DFT results

Q: What does DFT (PBEsol) give for the L21 HfNi2Ga(110) surface (8.5 Å film)?
A: The average DOS within approximately ±0.2 eV of the Fermi level is 0.610 states/eV per atom.

Q: What does DFT (PBEsol) give for the Ni2Cu2Al3(11-20) surface (R3m, rhombohedral) (6.7 Å film)?
A: The average DOS within approximately ±0.2 eV of the Fermi level is 0.683 states/eV per atom.

Q: What does HISS+SOC give for the Ag2Sn(100) surface (I4/mmm, tetragonal) (7.3 Å film)?
A: The average DOS within approximately ±0.2 eV of the Fermi level is 0.352 states/eV per atom.

Q: What does HSE06 hybrid DFT give for the Fe2Rh3Cu(10-10) surface (P-3m1, trigonal) (10.8 Å film)?
A: The average DOS within approximately ±0.2 eV of the Fermi level is 0.329 states/eV per atom, the spin polarisation of the electronic states near the Fermi level is -43.10 % and the maximum spin magnetic moment on a single atom is 3.678 μ_B.